{"compound": "K2TlGaSe6", "space_group": "Cm, monoclinic", "method": "B1WC", "remark": "doubtful: the cell and its end members may not have kept one structure", "mixing enthalpy with respect to Cmc21 KTlSe3 and Cmc21 KGaSe3 [meV/atom]": 75.39}